Calculated properties

With r2SCAN+U, we obtain for ludwigite-type Ni₂AlO₂(BO₃) a DOS effective mass md* of the conduction band of 11 mₑ, a CB effective density of states at 300 K of 9.6e+20 cm⁻³, an energy difference from the first conduction band to the next with the same spin of 0.19 eV, a hole effective mass mp* of 3.3 mₑ, a mdh* of 8.7 mₑ and an effective density of states in the valence band at 300 K of 6.4e+20 cm⁻³.

With r2SCAN+rVV10, we obtain for Ba₅As₂OS (space group Cmc2₁) a DOS effective mass md* of the conduction band of 0.50 mₑ, a CB effective density of states at 300 K of 8.9e+18 cm⁻³, an energy offset of the second conduction band from the first of 0.43 eV, a hole effective mass mp* of 0.41 mₑ, a mdh* of 0.57 mₑ and an effective density of states in the valence band at 300 K of 1.1e+19 cm⁻³.